Crystal & Space group & Method & Result \\
\hline
monoclinic F4 V1 & #14 & HSE06 & electronic permittivity 2.60; refractive index 1.61; birefringence 0.033; reflectance below the gap 0.055; electronic polarisability 5.01 Å³ per formula unit \\
Ni$_3$(BO$_3$)$_2$ kotoite & - & HSE06 & electronic permittivity 3.61; refractive index 1.90; birefringence 0.056; reflectance below the gap 0.096; electronic polarisability 11.1 Å³ per formula unit \\
CaUO4 & R-3m & r2SCAN & electronic permittivity 5.63; ionic permittivity 12.4; refractive index 2.37; birefringence 0.307; reflectance below the gap 0.166; electronic polarisability 11.1 Å³ per formula unit \\
tetragonal In1 O8 P2 Y1 & #119 & r2SCAN & electronic permittivity 3.21; ionic permittivity 6.06; refractive index 1.79; birefringence 0.090; reflectance below the gap 0.080; electronic polarisability 14.0 Å³ per formula unit \\